Formula, Space group, System, Theory, Remark, A_iso(²⁹Si) [MHz], Anisotropic ²⁹Si hyperfine constant b (A∥ = a + 2b) [MHz]
4H-SiC, P63mc, "Ti interstitial, 4H polytype, charge +1, spin 3/2, about C3v symmetry, nucleus: Si with 4 C at 1.79 to 1.98 Å and 1 Ti at 2.22 Å, 2.22 Å from the atom with the most spin, mean of 3 alike", r2SCAN on HSE06 geometries, the isotropic part lacks core polarization, -5.04, -2.55
c-Si, -, "substitutional Tl impurity, charge 0, spin 1/2, about C3v symmetry, nucleus: Si with 3 Si at 2.32 to 2.35 Å and 1 Tl at 2.53 Å, 4.14 Å from the atom with the most spin, mean of 3 alike", r2SCAN on HSE06 geometries, probably depends on the cell's size; the isotropic part lacks core polarization, -0.27, -3.07
β-Si3N4, -, "B-P pair (B(Si)–P(Si)), charge -1, spin 1/2, about C1 symmetry, nucleus: Si with 4 N at 1.72 to 1.74 Å, 3.15 Å from the atom with the most spin", PBEsol on HSE06 geometries, this charge is never the stable one; the isotropic part lacks core polarization, -99.1, -4.84
alpha-quartz SiO2, -, "Au interstitial, charge +2, spin 1/2, about C2 symmetry, nucleus: Si with 4 O at 1.59 to 1.66 Å, 3.33 Å from the atom with the most spin, mean of 2 alike", r2SCAN on HSE06 geometries, the isotropic part lacks core polarization, 3.63, -0.28